First-principles data

Compound	Space group	Case	Theory	Remark	Result
Na2PtSe2	Cmc2_1	Ca substitutional on Na, site 4a at 0 0.06 0	DFT-HSE06	further charges may be stable	transition level above valence band (+1/-1) 1.67 eV; transition level below conduction band (+1/-1) 0.16 eV
tetragonal BaTiO3	P4mm	As substitutional on O, site 1b at 0.5 0.5 0.04	r2SCAN with HSE06 band edges	further charges may be stable; By its imaginary polar vibration the perfect crystal would distort at 0 K, and these numbers are for the undistorted form	transition level above valence band (+1/-1) 2.41 eV; transition level below conduction band (+1/-1) 0.90 eV
Cd2SnSiP4	I-4	Mn substitutional on Sn	r2SCAN with HSE06 band edges	further charges may be stable	transition level above valence band (+1/0) 0.32 eV; transition level below conduction band (+1/0) 1.64 eV
β-Ga2O3	C2/m	complex of a Sn substitutional on Ga and a vacancy on the O sublattice	PBE0	at or just beyond a band edge in HSE06	transition level above valence band (+1/-1) 4.67 eV; transition level below conduction band (+1/-1) 0.24 eV
Ti2Ni2GaSb	I-42d	vacancy on the Ni sublattice	DFT-HSE06	-	transition level above valence band (+2/+1) 0.05 eV; transition level below conduction band (+2/+1) 0.66 eV; transition level above valence band (+1/0) 0.18 eV; transition level below conduction band (+1/0) 0.53 eV
K2SeBr6	P4/mnc	interstitial Br	DFT-HSE06	-	transition level above valence band (+1/0) 1.68 eV; transition level below conduction band (+1/0) 0.80 eV; transition level above valence band (0/-1) 1.87 eV; transition level below conduction band (0/-1) 0.60 eV
MgBe2Te3	Cc	interstitial Be	r2SCAN+rVV10 with HSE06 band edges	-	transition level above valence band (-1/-2) 2.42 eV; transition level below conduction band (-1/-2) 0.33 eV
Y6WO12	R-3	W-on-Y antisite defect	r2SCAN with HSE06 band edges	-	transition level above valence band (+3/+2) 3.37 eV; transition level below conduction band (+3/+2) 1.16 eV; transition level above valence band (+2/+1) 3.48 eV; transition level below conduction band (+2/+1) 1.05 eV; transition level above valence band (+1/0) 3.92 eV; transition level below conduction band (+1/0) 0.61 eV
TlLuTe2	R-3m	vacancy on the Te sublattice	DD-RSH-CAM	further charges may be stable	transition level above valence band (+2/+1) 0.07 eV; transition level below conduction band (+2/+1) 0.92 eV; transition level above valence band (+1/0) 0.32 eV; transition level below conduction band (+1/0) 0.68 eV
KNaNdTaO5	P4/nmm	W substitutional on Ta	r2SCAN with HSE06 band edges	4f levels left out	transition level above valence band (+1/0) 3.98 eV; transition level below conduction band (+1/0) 0.99 eV; transition level above valence band (0/-1) 4.90 eV; transition level below conduction band (0/-1) 0.07 eV
Sc4C3	I-43d	interstitial Sc	DFT-HSE06	-	transition level above valence band (+3/+2) 0.15 eV; transition level below conduction band (+3/+2) 0.86 eV; transition level above valence band (+2/+1) 0.62 eV; transition level below conduction band (+2/+1) 0.39 eV
ZnIn2SnP4	I-42m	Sb substitutional on Sn	DFT-HSE06	-	transition level above valence band (+1/0) 1.29 eV; transition level below conduction band (+1/0) 0.17 eV
monoclinic AlNbO4	C2/m	Nb on Al's site	r2SCAN with HSE06 band edges	-	transition level above valence band (+2/+1) 3.51 eV; transition level below conduction band (+2/+1) 1.16 eV; transition level above valence band (+1/0) 3.81 eV; transition level below conduction band (+1/0) 0.87 eV; transition level above valence band (0/-1) 4.11 eV; transition level below conduction band (0/-1) 0.56 eV
cubic Sc2O3	Ia-3	C on O's site	r2SCAN with HSE06 band edges	-	transition level above valence band (+4/+2) 2.58 eV; transition level below conduction band (+4/+2) 3.11 eV
Sr2GaGeN	P2_1/m	Gd substitutional on Sr, site 2e at 0.2 0.25 0.97	r2SCAN with HSE06 band edges	further charges may be stable; 4f levels left out	transition level above valence band (+1/0) 0.47 eV; transition level below conduction band (+1/0) 0.02 eV
kyanite (Al2SiO5)	-	N substitutional on O, site 2i at 0.26 0.5 0.72	r2SCAN with HSE06 band edges	-	transition level above valence band (+3/+2) 0.15 eV